Within binary-encounter-Bethe (BEB) theory on G0W0 levels//ωB97X-D3(BJ), gaseous GeF2I2 (name: difluorodiiodogermane) (remark: not checked against measurements) is found to have a total electron ionization cross section at 100 eV of 14.0 Å², a total electron ionization cross section at 200 eV of 11.0 Å², a total electron ionization cross section at 500 eV of 6.40 Å² and a total electron ionization cross section at 1000 eV of 3.88 Å².
Within binary-encounter-Bethe (BEB) theory on Hartree-Fock orbitals with an ωB97M-V threshold, gaseous GeCl3(hfac) (name: trichloro(hexafluoroacetylacetonato)germane) (remark: not checked against measurements) is found to have a total electron ionization cross section at 100 eV of 24.9 Å², a total electron ionization cross section at 200 eV of 21.6 Å², a total electron ionization cross section at 500 eV of 13.6 Å² and a total electron ionization cross section at 1000 eV of 8.51 Å².